DFT results

Crystal, Method, Single-crystal elastic constant C44 [GPa], Single-crystal elastic constant C55 [GPa], Single-crystal elastic constant C66 [GPa]
CrVO4-type titanium(III) orthophosphate, r2SCAN+U, 95.3, 89.4, 60.8